crystal  space group  case  method  remark  result
wurtzite gallium(III) nitride  -  sulfur incorporated on the nitrogen sublattice complexed with manganese incorporated on the gallium sublattice, charge 0, Cs symmetry, local vibrational mode: the highest of 3, in a phonon gap  HSE06 at r²SCAN's lattice  its lab check passed, but had no case like this  ω_harm 412 cm-1
4H-SiC  P63mc  As on Si's site next to interstitial N, 4H polytype, charge 0, C1 symmetry, local vibrational mode: the highest of 2, an asymmetric C-N-Si stretch  RPBE at r²SCAN's lattice  -  ω_harm 1291 cm-1
Si(001)-2×1 with adsorbed Cl on all spectator sites  -  band of the Si-H stretch of SiH bonded to two Cl and Si (one mode per cell) at the reacting site after the step SiHCl3(g) → SiHCl2* + Cl* (at the two atoms of one dimer (bare Si and bare Si)), 2.4 nm² per periodic cell  rev-vdW-DF2  the product may have lower forms  harmonic vibrational wavenumber ν̃ 2163 cm-1
amorphous SiO2 with 4.1 OH per nm²  -  band of the antisymmetric deformation of CH3 bonded to O (6 modes per cell) at the reacting site before the step O-H* + O-Hf(OMe)3* → (O)2Hf(OMe)2* + MeOH (earlier: Hf(OMe)4 monomer binds at O-H and loses OMe as MeOH), 1.5 nm² cell  GGA-PBEsol  such values missed their lab check in r2SCAN+rVV10; one small patch, and a learned potential made the glass  intensity-weighted mean harmonic frequency 1420 cm-1
pristine Co(0001)  -  band of the symmetric Co-Cl stretch of Cl bonded to three Co (mixed with the motion of the slab's own bonds; one mode per cell) at the reacting site after the step MoO2Cl2 → MoO2Cl* + Cl*, 0.8 nm² per periodic cell  GGA-PBEsol  such values missed their lab check in r2SCAN+rVV10; the product may have lower forms  harmonic vibrational wavenumber ν̃ 313 cm-1
aminated m-HfO2(001) (bridging NH2: 3.8 nm⁻², bridging OH: 3.8 nm⁻²)  -  band of the rock of NH2 bonded to two Hf (one mode per cell) at the reacting site after the step N-H* + MoO2Cl2 → N-MoO2Cl* + HCl, 1.1 nm² per periodic cell  GGA-PBEsol  such values missed their lab check in r2SCAN+rVV10; the product may have lower forms  harmonic vibrational wavenumber ν̃ 557 cm-1
bare Ru(0001)  -  band of the in-plane vibration of H bonded to three Ru (the higher in wavenumber of 2 such; one mode per cell) at the reacting site before the step C5H5* + H* → CpH (earlier: CpH dissociates at a bond to H), 1.0 nm² cell  r²SCAN+rVV10  such values missed their lab check in r2SCAN+rVV10  harmonic vibrational wavenumber ν̃ 936 cm-1; harmonic vibrational frequency upon H-to-D isotopic substitution 663 cm-1
β-Si3N4(0001) with 6.0 NH2 and 6.0 NH per nm²  -  loss peak (mostly the bend of NH bonded to two Si) in the infrared difference spectrum (after less before, reacting groups only, field normal to the surface, 20 cm-1 line width) of the step N-H* + HfCl4 → N-HfCl3* + HCl, 1.5 nm² cell  r²SCAN+rVV10  such values missed their lab check in r2SCAN+rVV10; the product may have lower forms  harmonic vibrational wavenumber ν̃ 1229 cm-1
pristine Ir(111)  -  band of the symmetric Ru-C stretch of CH bonded to two C and Ru (one mode per cell) at the reacting site after the step Ru(EtCp)2 → C14H17Ru* + H* (Ru(EtCp)2 dissociates at a C-H bond of an ethyl's CH3), 1.0 nm² per periodic cell  r²SCAN+rVV10  such values missed their lab check in r2SCAN+rVV10; the product may have lower forms  harmonic vibrational wavenumber ν̃ 357 cm-1; harmonic vibrational frequency upon H-to-D isotopic substitution 334 cm-1
wurtzite zinc(II) oxide  P6_3mc  magnesium incorporated on the zinc sublattice complexed with aluminum incorporated on the zinc sublattice, charge +1, Cs symmetry, local vibrational mode: the 7th highest of 9, in a phonon gap  r²SCAN  its lab check passed, but had no case like this  ω_harm 308 cm-1; harmonic mode frequency ω (defect Mg as ²⁶Mg instead of ²⁴Mg) 304 cm-1
bare (010) surface of β-Ga2O3  -  band of the Mo-O stretch of O bonded to two Ga and Mo (mixed with the Ga-O stretch of O bonded to two Ga and Mo; skeletal bend at Ga bonded to five O; one mode per cell) at the reacting site after the step MoO2Cl2 → MoO2Cl* + Cl*, 1.4 nm² per periodic cell  r²SCAN+rVV10  such values missed their lab check in r2SCAN+rVV10; other bonds also changed, which the equation doesn't show; the product may have lower forms  harmonic vibrational wavenumber ν̃ 669 cm-1
cubic yttrium(III) oxide  -  hafnium incorporated on the yttrium sublattice complexed with aluminum incorporated on the yttrium sublattice, charge 0, C1 symmetry, further mode above the host's phonon bands: the only one, largest on an O with 1 Hf and 2 Y as neighbours  r²SCAN  -  ω_harm 706 cm-1
ZB indium(III) phosphide  -  oxygen incorporated on the phosphorus sublattice complexed with beryllium incorporated on the indium sublattice, charge +2, Cs symmetry, local vibrational mode: the 3rd highest of 8 found about its light atoms, an asymmetric P-Be-P stretch  r²SCAN  -  ω_harm 568 cm-1; harmonic vibrational frequency (64-site supercell, single k-point) 585 cm-1
fully passivated Ge(100)-2×1 with one SH on each dimer atom along one side of the row and one H on each along the other  -  band of the antisymmetric deformation of CH3 bonded to N (12 modes per cell) at the reacting site after the step S-H* + Hf(NMe2)4 → S-Hf(NMe2)3* + HNMe2, 1.3 nm² per periodic cell  GGA-PBEsol  the product may have lower forms  intensity-weighted mean harmonic frequency 1420 cm-1
hydroxylated monoclinic ZrO2(001), with 7.5 bridging OH per nm²  -  band of the skeletal bend at Zr bonded to six O (mixed with the skeletal bend at Zr bonded to seven O; symmetric Hf-O stretch of O bonded to Hf and two Zr; one mode per cell) at the reacting site after the step O-H* + HfCl4 → O-HfCl3* + HCl, 1.1 nm² cell  GGA-PBEsol  such values missed their lab check in r2SCAN+rVV10; the product may have lower forms  harmonic vibrational wavenumber ν̃ 603 cm-1
bixbyite In2O3  Ia-3  Si on In's site next to Zn on In's site, charge 0, C1 symmetry, local vibrational mode: the 3rd highest of 4 found about its light atoms  PBEsol at r²SCAN's lattice  its lab check passed, but had no case like this; the structure may be metastable in r2SCAN  ω_harm 703 cm-1
zinc blende ZnTe  -  phosphorus incorporated on the tellurium sublattice complexed with aluminum incorporated on the zinc sublattice, charge 0, C3v symmetry, local vibrational mode: the 2nd highest of 6 found about its light atoms, 2-fold degenerate  PBEsol at r²SCAN's lattice  the defect has a further local mode, which wasn't calculated; further local modes may be missing  harmonic vibrational frequency (64-site supercell, single k-point) 317 cm-1